First-principles data

r2SCAN+rVV10 predicts that Sn(Sb) in Ba1 Cu1 Sb1 (No. 194) (1/8 substitution) (remark: doubtful) has a net spin moment of the cell of 0.333 μB and a largest spin moment on one atom of 0.036 μB.

rVV10 gives a neutral I vacancy (4-fold site) in O2I (P21/c) (24-atom cell) a net spin moment of the cell of 1 μB and a largest spin moment on one atom of 0.227 μB.

r2SCAN meta-GGA predicts that neutral Va(Zr) (site 1 of 2) in Ge1 O8 Ti1 Zr2 (No. 44) (supercell of 36 atoms) has a net spin moment of the cell of 4 μB and a largest spin moment on one atom of 1.176 μB.

r2SCAN meta-GGA gives Se(Br) (6-fold site) in bromide of Millon's base (No. 194) (1/8 substitution) a net spin moment of the cell of 1 μB and a largest spin moment on one atom of 0.860 μB.

r2SCAN meta-GGA predicts that Hg substituting for Tl in ScAgTl2F6 (I4/m) (1 in 6) has a net spin moment of the cell of 1 μB and a largest spin moment on one atom of 0.448 μB.

PBEsol+D3 predicts that neutral Va(P) (site 2 of 2) in ordered GaP0.6As0.4 (No. 44) (supercell of 50 atoms) (remark: doubtful) has a net spin moment of the cell of 0.242 μB and a largest spin moment on one atom of 0.037 μB.

MS1 predicts that Fe(Mg) in wurtzite-stannite MgCu2SiSe4 (1/8 substitution) has a net spin moment of the cell of 4 μB and a largest spin moment on one atom of 3.386 μB.

r2SCAN+rVV10 predicts that V substituting for Ti in TiMoSTe3 (P3m1) (1 in 4) (remark: doubtful: the moment doesn't fit the electron count, so bands are partly filled on this k-mesh) has a net spin moment of the cell of 1.889 μB and a largest spin moment on one atom of 1.518 μB.

GAM gives neutral Va(Cd) (site 3 of 5) in Cd5 S1 Te5 Zn1 (No. 156) (supercell of 36 atoms) (remark: doubtful) a net spin moment of the cell of 0.359 μB and a largest spin moment on one atom of 0.050 μB.

rev-vdW-DF2 predicts that Se(Br) in Br2 Sr2 Te1 (No. 164) (1/12 substitution) has a net spin moment of the cell of 1 μB and a largest spin moment on one atom of 0.355 μB.

DFT (PBEsol) gives Pt(Al) in Al1 O4 W1 (No. 12) (1/8 substitution) (remark: doubtful) a net spin moment of the cell of 0.332 μB and a largest spin moment on one atom of 0.071 μB.

r2SCAN+rVV10 gives a neutral Ag vacancy in Ca2AgZn2P3 (P63/mmc) (48-atom cell) (remark: doubtful) a net spin moment of the cell of 0.250 μB and a largest spin moment on one atom of 0.041 μB.

DFT-LDA gives Fe(Li) (site 1 of 2) in hexagonal lithium peroxide (1/36 substitution) (remark: doubtful: the moment doesn't fit the electron count, so bands are partly filled on this k-mesh) a net spin moment of the cell of 1.149 μB and a largest spin moment on one atom of 1.426 μB.

HLE17 gives Sb(S) (site 1 of 2) in ordered AgAlS1.5Se0.5 (No. 5) (1/12 substitution) a net spin moment of the cell of 0.997 μB and a largest spin moment on one atom of 0.313 μB.

DFT (PBEsol) predicts that Bi(Ti) in anatase titanium dioxide (No. 141) (1/10 substitution) has a net spin moment of the cell of 1 μB and a largest spin moment on one atom of 0.134 μB.

mTASK predicts that Mg(Si) in tetragonal silicon disulfide (1/8 substitution) has a net spin moment of the cell of 1.991 μB and a largest spin moment on one atom of 0.235 μB.

DFT (PBEsol) gives O(F) in elpasolite-type K2LiFeF6 (No. 225) (1/24 substitution) a net spin moment of the cell of 19 μB and a largest spin moment on one atom of 4.026 μB.

optB88-vdW gives neutral Va(Na) (4-fold site) in Br1 H1 Na2 O1 (No. 11) (supercell of 30 atoms) (remark: doubtful: the moment doesn't fit the electron count, so bands are partly filled on this k-mesh) a net spin moment of the cell of 0.660 μB and a largest spin moment on one atom of 0.201 μB.

DFT (PBEsol) predicts that neutral Va(P) (next to 3 Al and 1 In) in Al5 In1 P6 (No. 21) (supercell of 24 atoms) (remark: doubtful: the moment doesn't fit the electron count, so bands are partly filled on this k-mesh) has a net spin moment of the cell of 0.777 μB and a largest spin moment on one atom of 0.047 μB.

r2SCAN meta-GGA gives Sn(I) (site 3 of 4) in Ba1 I4 O12 Pd1 (No. 1) (25% Sn doping) a net spin moment of the cell of 1 μB and a largest spin moment on one atom of 0.420 μB.

DD-RSH-CAM gives Fe(Mn) in Br4 Cd1 Mn1 (No. 166) (1/4 substitution) a net spin moment of the cell of 19 μB and a largest spin moment on one atom of 4.679 μB.

r2SCAN meta-GGA gives N(Se) in Ag1 In5 S4 Se4 (No. 111) (1/8 substitution) a net spin moment of the cell of 1 μB and a largest spin moment on one atom of 0.711 μB.

WC predicts that neutral Ga(P) in ordered Ga0.75Al0.25P0.25As0.75 (No. 25) (supercell of 32 atoms) (remark: doubtful) has a net spin moment of the cell of 0.252 μB and a largest spin moment on one atom of 0.030 μB.

DD-PBE0 gives neutral Va(Sc) (site 2 of 3) in In1 N3 Sc2 (No. 47) (supercell of 48 atoms) (remark: doubtful) a net spin moment of the cell of 1 μB.

r2SCAN+rVV10 predicts that N substituting for O (4-fold site) in Ba3Fe2O5Br2 (I213) (1 in 10) (remark: not the ground state) has a net spin moment of the cell of 19 μB and a largest spin moment on one atom of 3.776 μB.

r2SCAN meta-GGA gives neutral Va(Y) (site 2 of 2) in N7 Sc4 Y3 (No. 71) (supercell of 28 atoms) (remark: doubtful: the moment doesn't fit the electron count, so bands are partly filled on this k-mesh) a net spin moment of the cell of 2.354 μB and a largest spin moment on one atom of 0.477 μB.

MVS predicts that Gd substituting for Mo in alpha-MoO3 (Pnma) (25% Gd) has a net spin moment of the cell of 6 μB and a largest spin moment on one atom of 6.760 μB.

r2SCAN meta-GGA predicts that neutral Va(Cd) (next to 3 S and 1 Se) in ordered Cd0.6Zn0.4S0.2Se0.8 (No. 8) (supercell of 30 atoms) (remark: doubtful: the moment doesn't fit the electron count, so bands are partly filled on this k-mesh) has a net spin moment of the cell of 1 μB and a largest spin moment on one atom of 0.382 μB.

r2SCAN meta-GGA gives Bi substituting for Cd in Cd2MnSbO6 (C2/m) (1 in 8) (remark: not the ground state) a net spin moment of the cell of 17 μB and a largest spin moment on one atom of 3.818 μB.

MS0 gives Ba substituting for Cs in Cs2U2O7 (C2/m) (25% Ba) a net spin moment of the cell of 1 μB and a largest spin moment on one atom of 0.353 μB.

r2SCAN+rVV10 predicts that neutral Va(Mn) in Cs2 Mn1 Se2 (No. 72) (supercell of 30 atoms) (remark: not the ground state) has a net spin moment of the cell of 23 μB and a largest spin moment on one atom of 4.406 μB.

vdW-DF predicts that Cr(Ga) (site 1 of 2) in ε-gallium selenide (1/16 substitution) (remark: doubtful: the moment doesn't fit the electron count, so bands are partly filled on this k-mesh) has a net spin moment of the cell of 3.111 μB and a largest spin moment on one atom of 3.147 μB.